rev-vdW-DF2 gives the elementary step CH3OH* ⟶ CH2OH* + H* on a Ru(0001) surface precovered with 1,5-cyclooctadiene at 1.3 nm⁻² (1.59 nm² cell, cod: 1,5-cyclooctadiene) a C-H bond length in the transition state (breaking bond) of 1.48 angstrom, an absolute value of the transition-state imaginary frequency, frozen slab of 952 cm^-1, a net Bader charge of the adsorbate at the transition state of -0.19 e and a ΔZPE‡ (forward) of -0.17 eV.
rev-vdW-DF2 predicts that the H-transfer step from adsorbed CHCHCCHO to the Rh(100) surface, CHCHCCHO* → CHCHCCO* + H* has a C-H bond length in the transition state (breaking bond) of 1.42 angstrom, an absolute value of the transition-state imaginary frequency, frozen slab of 183 cm^-1, a net Bader charge of the adsorbate at the transition state of -0.56 e and a ΔZPE‡ (forward) of -0.17 eV.
rev-vdW-DF2 gives the reaction Mo(PhEt)2* → Mo(cyclo[C(CHCH3)CHCHCHCHCH])(PhEt)* + H* on Mo(321) precovered with 9.0 NH per nm² (1.67 nm² cell, PhEt: ethylbenzene) (remark: the layer rearranges into a higher form than its reference, and a lower one may exist; the search may have missed a lower arrangement of the layer) a C-H bond length in the transition state (breaking bond) of 1.48 angstrom, an absolute value of the transition-state imaginary frequency, frozen slab of 836 cm^-1, a net Bader charge of the adsorbate at the transition state of -1.19 e and a ΔZPE‡ (forward) of -0.27 eV.
rev-vdW-DF2 gives Pt(111): cyclo[CH2CH2CH2CH2CH2CH]* → cyclo[CH2CH2CH2CH2CHCH]* + H* a C-H bond length in the transition state (breaking bond) of 1.61 angstrom, an absolute value of the transition-state imaginary frequency, frozen slab of 751 cm^-1, a net Bader charge of the adsorbate at the transition state of 0.25 e and a ΔZPE‡ (forward) of -0.07 eV.